DFT results

## perovskite SrZrO3 with 1 La for Sr and 1 Na for Sr in 8 formula units, lowest arrangement found, stress-free, space group Pm
r2SCAN+rVV10 results
remark: not checked against measurements
effective coordination number (ECoN) of La: 7.4
maximum atomic displacement of La relative to its ideal position: 0.24 angstrom
average distance from Na to its bonded neighbors: 2.589 angstrom
shortest bond distance involving sodium: 2.436 angstrom
effective coordination number (ECoN) of Na: 5.2
maximum atomic displacement of Na relative to its ideal position: 0.05 angstrom